First-principles data

transition-state theory on r²SCAN+rVV10 predicts that trimethylamine adsorbed on a-Al2O3 with an OH site density of 7.2 sites/nm² (1.11 nm² cell, gas at 10 Pa) (remark: not checked against measurements; one patch of a glass that a learned potential made; the slab has a lower form) has a log10 of the equilibrium fractional coverage by the intact molecule, ignoring reactions (250 °C) of -0.9. harmonic transition-state theory on RPBE//rev-vdW-DF2 gives *CHOH → *HCO + *H over Rh(211) a log10 of the forward rate constant in s⁻¹ (200 °C) of 7.8, a log10 of the forward rate constant in s⁻¹ (300 °C) of 8.9, a log10 of the forward rate constant in s⁻¹ (400 °C) of 9.6 and a log10 of the backward rate constant in s⁻¹ (300 °C, per site at unit coverages) of 8.5. DLPNO-CCSD(T)/CBS//B3LYP-D4 plus ωB97M-V/SMD solvation predicts that the wet-etch step in which aqueous NH3 cleaves the Si-H bond on silicon (modeled as the cluster SiH(SiH3)2-H) (3 further explicit waters, etchant at 1 mol/L, direct path with no adduct) (remark: this method missed its lab check; in ωB97M-V/SMD it lies below a neighboring minimum, so is no barrier from that side) has a Gibbs energy of the second transition state relative to the separated reactants (H transfer, 25 °C) of 161.6 kJ/mol. binary-encounter-Bethe (BEB) theory on Hartree-Fock orbitals with an ωB97M-V threshold predicts that gaseous MoClBr (name: bromochloromolybdenum) (remark: not checked against measurements; Hartree-Fock's electronic state may differ from DFT's) has a total electron-impact ionization cross section at 70 eV of 11.9 Å², a total electron-impact ionization cross section at 100 eV of 11.3 Å², a total electron-impact ionization cross section at 200 eV of 8.77 Å², a total electron-impact ionization cross section at 500 eV of 5.06 Å² and a total electron-impact ionization cross section at 1000 eV of 3.04 Å². r2SCAN gives an Ir interstitial defect (Ir(i)) in 4H-SiC (net spin 1 μB at charge +2 and 0 μB at charge +1, in a metastable form at charge +1) (remark: one charge is never the lowest (negative U); this method missed its lab check) a transition level above valence band (+2/+1) of 1.23 eV and a transition level below conduction band (+2/+1) of 1.38 eV. binary-encounter-Bethe (BEB) theory on Hartree-Fock orbitals with an ωB97M-V threshold gives gaseous CoCl2(SMe2) (name: dichloro(dimethyl sulfide)cobalt) (remark: not checked against measurements; Hartree-Fock's electronic state may differ from DFT's) a total electron-impact ionization cross section at 10 eV of 0.0462 Å², a total electron-impact ionization cross section at 12 eV of 0.388 Å², a total electron-impact ionization cross section at 15 eV of 2.41 Å², a total electron-impact ionization cross section at 20 eV of 6.27 Å², a total electron-impact ionization cross section at 30 eV of 11.9 Å² and a total electron-impact ionization cross section at 50 eV of 16.6 Å². transition-state theory on HSE06-D3(BJ)//r²SCAN+rVV10 predicts that the reaction O-H* + Hf(OtBu)4 → O-Hf(OtBu)3* + tBuOH (Hf(OtBu)4 = tetrakis(tert-butoxo)hafnium) at a full inhibitor layer of bis(dimethylamino)dimethylsilane (bound by SiMe2(NMe2)2 + H* → SiC4H12N* + C2H7N; 2.1 per nm²), less one molecule per cell, on amorphous SiO2 with 4.1 OH per nm² (1.45 nm² cell, gas at 10 Pa) (remark: not checked against measurements; crowded by its periodic images; one patch of a glass that a learned potential made; the reference layer relaxed to a lower form; the slab has a lower form; with estimated vibrations) has a log10 of the net rate per site in s⁻¹, ignoring competing reactions (150 °C) of -0.1, a log10 of the net rate per site in s⁻¹, ignoring competing reactions (250 °C) of -1.1 and a log10 of the net rate per site in s⁻¹, ignoring competing reactions (350 °C) of -1.8. CCSD(T)//ωB97X-D3(BJ) gives neutral loss of NH3 on electron ionization of gaseous Rh(CO)(NH3) (products: Rh(CO)⁺ + NH3 + 2 e⁻) (remark: not checked against measurements) a thermochemical threshold energy at 0 K of 9.29 eV. r²SCAN with HSE06 band edges gives Al-site Mo (Mo(Al)) in CuAu-ordered Ga0.5Al0.5As (space group P-4m2) (an ordered alloy) a highest stable charge of 1 e and a lowest stable charge of -1 e. harmonic transition-state theory on RPBE//rev-vdW-DF2 gives the elementary step N2H4* + Br* → NH2NH* + HBr* on W(110) (remark: a lower path, on which other bonds change too, may exist) a log10 of the forward rate constant in s⁻¹ (200 °C, per site at unit coverages) of -6.9, a log10 of the forward rate constant in s⁻¹ (300 °C, per site at unit coverages) of -3.2, a log10 of the forward rate constant in s⁻¹ (400 °C, per site at unit coverages) of -0.6 and a log10 of the backward rate constant in s⁻¹ (300 °C, per site at unit coverages) of 4.7. transition-state theory on ωB97M-V//r²SCAN+rVV10 with a CCSD(T) cluster correction predicts that the reaction Si-H* + AlMe3 → Si-AlMe2* + CH4 (ligand exchange on a hydrogen-ended surface) on Si0.5Ge0.5 (100) (2x1, H termination, 1 H/dimer atom) (1.22 nm² cell) (remark: not checked against measurements; one random arrangement of the alloy) has a log10 of the rate constant of crossing the barrier in s⁻¹ (from the adsorbed state, 300 °C) of 1.8 and a log10 of the rate constant of crossing the barrier in s⁻¹ (from the adsorbed state, 400 °C) of 3.4. HISS predicts that F on O's site in HfO2 (space group Pca21) (on the O site with 3 Hf neighbours at a mean 2.10 Å, net spin 0 μB at charge +1 and 1 μB at charge 0) (remark: one charge is never the lowest (negative U); from an extrapolated curve; such values missed their lab check) has a relaxation energy (charge 0, from the geometry of charge +1) of 0.95 eV and a Huang Rhys factor (charge 0, from the geometry of charge +1) of 25. PBE0-D3(BJ) predicts that gaseous AlH3(NHMe2) has a Al-H distance (centre to ligand) of 1.605 Å, a Al-N distance (centre to ligand) of 2.043 Å, an intrinsic atomic orbital charge on the central Al of 0.52 e and a Bader charge on the central Al of 2.27 e. transition-state theory on optB88-vdW//r²SCAN+rVV10 gives the reaction O-H* + HfCl4 → O-HfCl3* + HCl on a-TiO2 with an OH site density of 4.1 sites/nm² (1.46 nm² cell, gas at 10 Pa) (remark: r2SCAN+rVV10 missed its lab check on sticking probabilities; one patch of a glass that a learned potential made; with estimated vibrations) a Arrhenius activation energy of the reaction from the adsorbed state (250 °C) of 0.45 eV, a log10 of the rate constant of the reaction from the adsorbed state in s⁻¹ (250 °C) of 8.7, a log10 of the reverse rate constant in s⁻¹ (250 °C) of 10.7 and a log10 of the reaction probability per collision (250 °C) of 0.0. rev-vdW-DF2 predicts that SiH4 adsorbed on the Cl-precovered Si-terminated C54-TiSi2(111) surface (10.3 Cl/nm²) (1.36 nm² cell) (remark: the layer has a lower arrangement that the search missed; may include a further rebuilding of the surface; a rough estimate, and no saddle; the path's top lies elsewhere) has an energy to press the molecule through the layer, relative to the gas of 0.43 eV. PBEsol ΔSCF on HSE06 geometries gives a Ga atom (bonded to 4 N at 1.95 to 1.96 Å; 6.1 Å into the Al0.25Ga0.75N from the interface at the N face (000-1) of GaN) in a stack of commensurately strained Al0.25Ga0.75N on (0001) GaN (remark: atoms' shifts narrowly missed their lab check; one small model of the interface; the alloy is an ordered stand-in; includes this model's interface dipole) a core-level Ga 2p binding-energy shift (relative to the mean line inside the GaN) of 0.10 eV, an initial-state part of the Ga 2p shift (relative to the mean line inside the GaN) of 0.06 eV and a final-state (screening) part of the Ga 2p shift (relative to the mean line inside the GaN) of 0.04 eV.